Cu interstitial in a-SnO2, q = +2, mean over supercells; DD-PBE0 on r2SCAN geometries (remark: not checked against measurements; a learned potential made the glass); barrier to migrate 10 Å from its lowest site 2.55 eV
the aqueous cleavage of the Ti-N bond of Ti(OOH)(OH)2-NHTi(OH)3 (a cluster model of titanium nitride in peroxide) by H2O2 (keeping its O-O bond), 3 further explicit waters, etchant at 1 mol/L, a path on which the metal first binds the new group; ωB97M-V/SMD//B3LYP-D4 (remark: this method missed its lab check; includes the metal's uptake of water; the metal may hold too few waters; forms with a further bridge, which can be much lower, were left out); electronic energy of the reactant complex relative to the separated reactants -56.7 kJ/mol; electronic energy of the first transition state relative to the separated reactants (Ti-O forms) -45.6 kJ/mol; electronic energy of the intermediate relative to the separated reactants (with the bond whole and a new group other than water on the metal) -68.2 kJ/mol; electronic energy of the second transition state relative to the separated reactants (Ti-N breaks) -5.9 kJ/mol; electronic energy of the product complex relative to the separated reactants -142.8 kJ/mol
gas-phase reaction NH3 + SiF(OSiH3)3 → HF + Si(NH2)(OSiH3)3, second reactant: a molecular model of a fluoride; surface modeled: silica; ωB97X-D3(BJ); H-N distance (reacting bond in the first reactant) 1.01 Å; H-N Mayer bond order (reacting bond in the first reactant) 1.00; Si-F distance (reacting bond in the second reactant) 1.58 Å; Si-F Mayer bond order (reacting bond in the second reactant) 1.22; Hirshfeld charge on the Si at the reaction site in the second reactant 0.63 e
hydroxylated wurtzite ZnO(0001) with 5.6 bridging OH per nm², after adsorbing 1.8 HF per nm², surface unit cell of 1.08 nm²; r2SCAN+rVV10 (remark: a rebuilt layer, which a real surface needn't reach; the polar slab has an unscreened field); number of broken back bonds in the cell 6
hydroxylated α-cristobalite SiO2(101) with 4.9 single silanols per nm², etch step (*O)3Si(CH3) + F(g) → (*O)3Si(CH2•) + HF(g) (F• taking H), surface unit cell of 1.63 nm²; ωB97M-V//r2SCAN+rVV10 with a CCSD(T) cluster correction (remark: not checked against measurements); reaction energy (from the separated reactants to the separated products) -1.37 eV; reaction energy (from the separated reactants to the adsorbed products, before desorption) -1.88 eV; desorption energy of the gaseous product 0.51 eV
reaction W(CO)5(OH2)⁺(g) → W(CO)5(g) + H2O⁺(g); ωB97M-V//ωB97X-D3(BJ) (remark: not checked against measurements; far from the other functionals); dissociation energy at 0 K 6.19 eV
Cu(111) (clean surface), reaction MoCl5 → MoCl4* + Cl* at a full inhibitor layer of acetic acid (bound by AcOH → C2H3O2* + ½ H2; 6.7 per nm²), surface cell area 1.48 nm², p = 10 Pa; transition-state theory on optB88-vdW//r2SCAN+rVV10 (remark: not checked against measurements; the inhibitors move aside, over an unknown barrier; with estimated vibrations); log10 of the reverse rate constant in s⁻¹ (400 °C) 4.4
fluorinated m-HfO2(-111) with 18.3 F/nm², etch step *HfF5 + HCl(g) → *HfF5-Cl + H (on 1 F) (HCl splitting its H-Cl bond), surface unit cell of 1.31 nm²; r2SCAN+rVV10 (remark: the surface is metastable, as it has a lower form); zero-point correction to the activation barrier (from the adsorbed state) -0.03 eV; zero-point correction to the transition-state energy (relative to the separated reactants) 0.02 eV; zero-point correction to the adsorption energy before reaction 0.05 eV
OsAl (Pm-3m, no. 221), one B atom captured by the Al monovacancy; PBEsol on rescaled r2SCAN geometries (remark: not checked against measurements; the lone vacancy reconstructs, with one Os atom moved from its own site to a site of Al); log10 of the vacancies per host atom needed to trap half of the B (100 °C) -31.4; log10 of the vacancies per host atom needed to trap half of the B (400 °C) -17.5; log10 of the vacancies per host atom needed to trap half of the B (800 °C) -11.1
thermal ALD of CuAl2 on Al-terminated θ-CuAl2(001) from Cu(acac)2, then Al(CH3)2Cl, then H2, doses: 10 Pa for 2 s then 100 Pa for 10 s then 100 Pa for 10 s, with 5 s purges, acac: acetylacetonate; a mean-field microkinetic model on r2SCAN+rVV10//rev-vdW-DF2 (worse than guessing on published processes) (remark: this model missed its lab check; the precursor already loosens a ligand as it lands; the model has no sink for the precursor's carbon, so any that stays limits growth; saturation is unsure, as dense layers rebuild the surface; the cycles deposit an excess of the co-reactant's metal, with solid Al2O3 favoured; the co-reactant alone keeps depositing its own metal); net Al growth per cycle (300 °C) 1.6 atoms/nm²; net Cu growth per cycle (300 °C) 0.00 atoms/nm²
charge-compensated Mg-doped tetragonal ZrO2 (P42/nmc) with Mg on 3.12% of cation sites and vacancies on 1.56% of O sites, +3% biaxial strain relative to the polar phase's (111) plane, lowest-energy orientation for this phase, one Zr31MgO63 SQS cell; HSE06 on r2SCAN+rVV10 geometries (remark: not checked against measurements; the polar phase is strongly distorted; the tetragonal cell is distorted, and is tetragonal only on average); highest filled level relative to the polar Pca21 film's (aligned at the anions) -0.01 eV; lowest empty level relative to the polar Pca21 film's (aligned at the anions) 0.14 eV
the reaction AlF2I* → AlFI* + F* on Al/Ni-terminated NiAl(110); rev-vdW-DF2 (remark: this method missed its lab check; a bond is so stretched that an adsorbate may be little more than its pieces; the top lies below the separated reactants or products); activation barrier from the adsorbed reactant 0.78 eV